| Compound | Space group | System | Theory | Remark | Result |
|---|---|---|---|---|---|
| Au9CuIn2 | P4/mmm | neutral In-on-Au antisite (site 4 of 4), 24-atom cell, from the pure elements | DFT (r2SCAN) | doubtful | formation energy -0.03 eV |
| Ga3Al4N7 | C2/m | substitutional Ge on the Al site (Ge_Al) (site 2 of 2), substitution level 1/16 | DFT (LDA) | - | calculated widest gap near the Fermi level 1.592 eV; calculated gap between filled and empty levels 0.000 eV |
| Li2AgTlCl6 | R3 | substitutional In on the Tl site (In_Tl), substitution level 1/4 | hybrid DFT (HSE06) | - | calculated gap between filled and empty levels 2.680 eV |
| SnZnSeTe | P63mc | two-dimensional structure, 1 ML | optB86b-vdW+U | doubtful | ionization potential 6.21 eV |
| BaCuBi(110) surface | I41md | thickness t = 5.0 Å | DFT (LDA) | - | calculated band gap 0.26 eV |
| SnPb5S3Te2Se | Cm | - | DFT (r2SCAN) | - | onset of strong absorption (10 per μm) 1.557 eV; reflectance at 589 nm 52.43 %; refractive index at 589 nm 5.614; extinction coefficient at 589 nm 1.860; refractive index at 193 nm 0.991; extinction coefficient at 193 nm 1.577 |
| Pt5NiCu6(001) surface | Immm | thickness t = 11.4 Å | DFT (r2SCAN) | doubtful: it includes the strain energy of another functional's geometry | surface energy 1.82 J/m2 |
| paramontroseite vanadium dioxide | Pnma | - | r2SCAN+rVV10 | - | density of states within about 0.4 eV of the Fermi level 0.416 states/eV per atom; spin polarisation near the Fermi level 99.93 %; largest spin moment on one atom 0.919 μB |